Within r²SCAN+SOC, the neutral titanium vacancy in CaTiIr₂Ge (I4̄m2) (25-atom supercell, referenced to the pure elements) (remark: doubtful: it includes the strain energy of another functional's geometry) is found to have a formation energy of 2.9 eV.

Within DFT-PBEsol, a (110)-oriented film of Ni₂CuSb (≈10 Å thick, Cu → Zn substitution at the outermost Cu sites) is found to have a work function of 4.6 eV.

The (010) facet of Ba₂PtAuAl₄ (Amm2) (4.3 Å thick film) was studied in DFT (r2SCAN), where its calculated band gap equals 0.0 eV.

The neutral hydrogen vacancy in KSrRhH₆ (F4̄3m) (36-site supercell) was studied in DSH (remark: doubtful), where its calculated widest gap near the Fermi level equals 2.961 eV.

Within PET-MAD-S 1.6 (machine-learned potential), a cesium-on-radium substitution in RaSrHfSnO₆ (F4̄3m) (1-in-4 replacement) is found to have a substitution energy of 3.3 eV.

Within DFT (r2SCAN), a neutral K vacancy (site 2 of 2) in K3ZrTa2O9 (P-3m1) (45-atom cell) is found to have a density of states within about 0.4 eV of the Fermi level of 0.443 states/eV per atom.

The (001) facet of TaVSi (Pnma) (15.7 Å thick film) was studied in hybrid DFT (HSE06) (remark: doubtful: it includes the strain energy of another functional's geometry), where its surface energy equals 3.2 J/m².

The (010) facet of Hf₅ZrRu₆ (Cmmm) (20.5 Å thick film) was studied in hybrid DFT (HSE06) (remark: doubtful: it includes the strain energy of another functional's geometry), where its surface energy equals 2.6 J/m².

Within DFT (LDA), the neutral indium vacancy (site 2 of 2) in NiIn₂Te₄ (I4̄) (35-atom supercell, referenced to the pure elements) (remark: doubtful: it includes the strain energy of another functional's geometry) is found to have a formation energy of 1.9 eV.

A (001)-oriented film of Co₂Ni (thickness ≈ 10 Å, indexed as {100} in the underlying cubic cell, Fe substituted for the outermost Co) was studied in HSEsol, where its work function equals 4.6 eV.

Within hybrid DFT (HSE06), the (010) facet of Ta₅Pt (Cmmm) (13.5 Å thick film) is found to have a work function of 4.7 eV.

HfTi₂S₆ (C2/m) was studied in r²SCAN+D3(BJ), where its onset of strong absorption (10 per μm) equals 1.329 eV, its reflectance at 589 nm equals 42.93 %, its refractive index at 589 nm equals 3.630, its extinction coefficient at 589 nm equals 2.001, its refractive index at 193 nm equals 1.697 and its extinction coefficient at 193 nm equals 1.615.

Neutral cobalt on the tantalum site in Ti₂Ta₂Co (I4/mmm) (25-atom supercell, referenced to the pure elements) was studied in PET-OMat-S (machine-learned potential) (remark: doubtful: it relaxed to a cell whose proportions differ from the given one's by over 8%), where its formation energy equals -0.3 eV.

An ultrathin sheet of SnTeS₄ (Pmn2₁) (2 layers thick) was studied in TASK (remark: doubtful), where its mean electron effective mass equals 0.33 electron masses.

Within PET-OMat-S (machine-learned potential), a carbon-on-phosphorus substitution (site 1 of 3) in Ga₆Al₂N₅P₃ (Pm) (1-in-6 replacement) is found to have a substitution energy of 1.7 eV.

Within DFT-PBEsol, IrRhGa₈Al₂ (I422) is found to have a longitudinal speed of sound in a polycrystal of 4.437 km/s, a transverse speed of sound in a polycrystal of 2.076 km/s and an elastic Debye temperature of 274.4 K.

A selenium-on-tellurium substitution (site 2 of 2) in Sn₂AsTe (P3̄m1) (1-in-9 replacement) was studied in rev-vdW-DF2, where its density of states within about 0.4 eV of the Fermi level equals 0.463 states/eV per atom.

Within MS1, Mg₃Au₂Zn₂ (Cmmm) (remark: doubtful) is found to have a density of states within about 0.4 eV of the Fermi level of 0.259 states/eV per atom.

Within DFT-PBEsol, a lead-on-zirconium substitution in Hf₂ZrTiN₄ (P4/mmm) (1-in-4 replacement) is found to have a density of states within about 0.4 eV of the Fermi level of 0.342 states/eV per atom.

The (110) facet of PdZn₈ (I4/mmm) (11.5 Å thick film) was studied in DFT (LDA), where its density of states within about 0.2 eV of the Fermi level equals 0.309 states/eV per atom.

Within hybrid DFT (HSE06), Mg2Zn3S4O (C2) is found to have a density of 3.450 g/cm³, a mean distance to the nearest neighbour of 2.173 Å, a lattice constant a of 11.80 Å, a lattice constant b of 5.303 Å, a lattice constant c of 8.348 Å and a β of the conventional cell of 134.2 °.

Within rev-vdW-DF2, a magnesium-on-tungsten substitution in hexagonal tungsten carbide (6.25% Mg-doped) is found to have a density of states within about 0.4 eV of the Fermi level of 0.296 states/eV per atom.

The (001) facet of Mn₆Co₅Pt (Immm) (12.1 Å thick film) was studied in DFT-PBEsol, where its net magnetic moment equals 2.1 μB per atom.

In experiments on YScO3 (amorphous), the band gap is 6.0 eV (film). Within HSEsol, Fe substituting for Sc in YScO3 (Pnma) (12.5% Fe) is found to have a calculated widest gap near the Fermi level of 3.782 eV, a calculated gap between filled and empty levels of 3.782 eV, a net spin moment of the cell of 5 μB and a largest spin moment on one atom of 4.151 μB.

CoAsTe (P2₁3) was studied in DFT-PBEsol, where its volume equals 17 Å³ per atom.

Within r²SCAN+D3(BJ)-ATM, Y₃Sc₂InN₆ (Cmmm) is found to have a calculated smallest direct gap of 0.956 eV.

A neutral Se vacancy (next to 1 Ta and 2 Zr) in a sheet of HfZrTa2Se8 (36-atom cell) was studied in HSE12s, where its density of states within about 0.4 eV of the Fermi level equals 0.201 states/eV per atom.

Within HSE03+SOC, the (101̄0) facet of LaScPd₂Ga₂ (P3̄m1) (3.8 Å thick film) is found to have a calculated band gap of 0.0 eV.

Within HSE06+D3, a sheet of beta-As2Te3 (R-3m) (2 layers) is found to have an ionization potential of 4.9 eV.

The (110) surface of Mn2AlSi (P4/mmm) (6.1 Å film) was studied in DFT-PBEsol, where its density of states within about 0.2 eV of the Fermi level equals 0.839 states/eV per atom, its spin polarisation near the Fermi level equals -42.03 % and its largest spin moment on one atom equals 2.198 μB.

Within r²SCAN+rVV10, In substituting for Pd (site 4 of 5) in TaFePd14 (P4/mmm) (1 in 28) is found to have a density of states within about 0.4 eV of the Fermi level of 0.788 states/eV per atom, a spin polarisation near the Fermi level of -11.01 %, a net spin moment of the cell of 8.412 μB and a largest spin moment on one atom of 3.571 μB.

Within hybrid DFT (HSE06), the (112̄0) facet of Sr₂Zn₂GeSn (P6̄m2) (4.5 Å thick film) is found to have a calculated band gap of 0.7 eV.